Simulation summary

crystal  system  functional  remark  initial-state O 1s core-level shift (CLS) from the mean O binding energy in the defect-free film [eV]  O 1s binding energy shift without final-state effects, relative to the same atom in the absence of the defect [eV]
InGaZnO₄ (amorphous, low density, 5.53 g/cm³)  O atom (bonded to 2 Ga and 1 Zn; 3.73 Å from the defect) at interstitial H (charge -1; as a hydroxyl; nearest metals Ga at 2.2 Å, Zn at 2.4 Å, In at 2.7 Å, Ga at 2.8 Å and Zn at 2.9 Å)  DFT-r2SCAN  not checked against measurements; a learned potential made the glass; metals trap two of the electrons, and in HSE06 such forms are almost never as stable as charge +1; includes a lasting rearrangement of the glass; without the cell's charged background, about 0.2 eV higher per unit of positive charge; with the core hole its sign may differ  0.18  -0.17